Calculated properties

Q: What does r2SCAN give for La3Mg3PdIn2 (space group P-62m)?
A: The width of the photon-energy range with hyperbolic dispersion is 0.00 eV and the mean imaginary dielectric constant ε₂ due to interband transitions at wavelengths of 800 to 2500 nm is 34.

Task: estimate the r2SCAN result for Al2Au4Ba3 (space group C2/m, #12).
Answer: width of the photon-energy range with hyperbolic dispersion 0.00 eV and mean imaginary dielectric constant ε₂ due to interband transitions at wavelengths of 800 to 2500 nm 36

Task: estimate the r2SCAN+rVV10 result for AlBa (space group R-3m, #166).
Answer: width of the photon-energy range with hyperbolic dispersion 0.00 eV and mean imaginary dielectric constant ε₂ due to interband transitions at wavelengths of 800 to 2500 nm 21

Task: estimate the r2SCAN result for Al3AgPd4La2 (space group P-4m2, #115).
Answer: width of the photon-energy range with hyperbolic dispersion 0.00 eV and mean imaginary dielectric constant ε₂ due to interband transitions at wavelengths of 800 to 2500 nm 39